{"formula": "Al2O3", "sg": "R3m", "xc": "hybrid DFT (HSE06)", "calculated band gap E_g [eV]": 6.1, "measured": "Al2O3 (α (sapphire), R-3c): band gap = 8.8 eV"}
{"formula": "Nb4CuAgAl6", "sg": "C2/m", "xc": "DFT (r2SCAN)", "calculated band gap E_g [eV]": 0.0}
{"formula": "MgTiIrAl", "sg": "F-43m", "case": "+0.8% (001) biaxial strain", "xc": "DFT (PBEsol)", "calculated band gap E_g [eV]": 0.9}
{"formula": "Al3BAs2P2", "sg": "Fmm2", "xc": "hybrid DFT (HSE06)", "calculated band gap E_g [eV]": 1.6}
{"formula": "ordered Hg0.25Zn0.75Se0.5Te0.5", "sg": "R3m", "xc": "HSEsol", "calculated band gap E_g [eV]": 0.4}
{"formula": "ordered Mg1.5Hg0.5PbS3", "sg": "P3m1", "xc": "hybrid DFT (HSE06)", "calculated band gap E_g [eV]": 2.1}
{"formula": "Li2AgAsS4", "sg": "I-42m", "xc": "SCAN", "calculated band gap E_g [eV]": 1.7}
{"formula": "PNO", "sg": "Cc", "xc": "GLLB-SC", "calculated band gap E_g [eV]": 8.4}
{"formula": "Nb4InGeN2", "sg": "P-6m2", "xc": "hybrid DFT (HSE06)", "calculated band gap E_g [eV]": 0.0}
{"formula": "LaIn2SbTe6", "sg": "Pm", "xc": "hybrid DFT (HSE06)", "calculated band gap E_g [eV]": 1.1}
{"formula": "Au8OF6", "sg": "R-3", "xc": "hybrid DFT (HSE06)", "remark": "doubtful", "calculated band gap E_g [eV]": 0.9}
{"formula": "CaMg2Sb2", "sg": "P-3m1", "case": "+2% (0001) biaxial strain", "xc": "GLLB-SC", "calculated band gap E_g [eV]": 1.4}